Computed values

- electron-impact ion-pair formation from gas-phase Mo(CO)2(PH3) producing Mo(CO)2⁻ and PH3⁺: r2SCAN-D4//ωB97X-D3(BJ) (remark: not checked against measurements) thermochemical threshold energy at 0 K 10.22 eV
- thermal ALD of RuSi on Ru/Si-terminated CsCl-type RuSi(110) from Ru(CO)5, then SiH3Cl, doses: 10 Pa for 2 s then 100 Pa for 10 s, with 5 s purges: a mean-field microkinetic model on rev-vdW-DF2 (worse than guessing on published processes) (remark: this model missed its lab check; growth from the precursor alone may be false; the model has no sink for the precursor's carbon, so any that stays limits growth; saturation is unsure, as dense layers rebuild the surface; unlimited, CVD-like growth from an endless supply of gas, off the film's composition) net Ru growth per cycle (300 °C) 22000 atoms/nm², net Si growth per cycle (300 °C) 8.2 atoms/nm²
- aqueous conversion of [Hf(O2)(OH)4(H2O)]²⁻ (distorted pentagonal bipyramidal, singlet, ligand bound by 2 O) to [Hf(HO2)(OH)5]²⁻ (octahedral, singlet, ligand bound by 1 O, protonated at O), balanced by liquid water; ligand, in any protonation state: peroxide: ωB97M-V/SMD//B3LYP-D4 with no outer waters (remark: not checked against measurements) standard Gibbs energy change at 25 °C 1.1 kJ/mol
- a-InGaO (In:Ga = 3:1), In atom (neighbours O at 2.12, 2.15, 2.15, 2.27 and 2.38 Å; H at 1.80 Å; nearest metal In at 3.30 Å; 1.8 Å from the defect) at interstitial H (charge -1; as H on metal; nearest metals In at 1.8 Å, In at 1.9 Å, Ga at 2.8 Å, Ga at 3.2 Å and In at 3.5 Å): r2SCAN meta-GGA (remark: such values missed their lab check, which had only other elements; a learned potential made the glass; usually not the lowest form at this charge) quadrupole coupling C_Q of ¹¹⁵In -188 MHz, field-gradient asymmetry η 0.85
- layered hexagonal AlN doped with 16.7 cat% La, held flat, epitaxial constraint: wurtzite-phase (0001), biaxial strain +1%, single quasirandom configuration, Al40La8N48: r2SCAN+rVV10 (remark: not checked against measurements) lattice constant a 3.278 Å, lattice constant c 5.007 Å
- bond breaking in a free BeF molecule to give neutral Be and F atoms: CCSD(T)//ωB97X-D3(BJ) (remark: not checked against measurements) bond dissociation energy at 0 K 5.78 eV
- low-density amorphous InGaZnO4 (4.75 g/cm³), Ga atom (bonded to 4 O; 3.70 Å from the defect) at an O vacancy holding two H (charge 0; as two H on metals; the missing O was bonded to 1 In, 1 Ga and 1 Zn; nearest metals Ga at 2.0 Å, Zn at 2.2 Å, In at 2.2 Å, Ga at 3.0 Å and Zn at 3.7 Å): r2SCAN meta-GGA (remark: not checked against measurements; a learned potential made the glass; with the core hole its sign may differ) initial-state Ga 1s binding-energy shift (relative to its element's mean in the defect-free film) -0.09 eV, initial-state Ga 1s binding-energy shift (relative to the same atom without the defect) 0.06 eV
- 3-layer MoSe2 with AbA BcB CaC stacking, site order bottom to top, uppercase = anion, symmetric double-gate doping, Tel = 300 K, fixed ions: rev-vdW-DF2 with spin-orbit coupling (remark: not checked against measurements) share of the carriers on layer 1 from the bottom with 0.3×10¹³ holes per cm² 0.14, share of the carriers on layer 2 from the bottom with 0.3×10¹³ holes per cm² 0.57, share of the carriers on layer 3 from the bottom with 0.3×10¹³ holes per cm² 0.29, share of the carriers on layer 1 from the bottom with 0.3×10¹³ electrons per cm² 0.38, share of the carriers on layer 2 from the bottom with 0.3×10¹³ electrons per cm² 0.45, share of the carriers on layer 3 from the bottom with 0.3×10¹³ electrons per cm² 0.17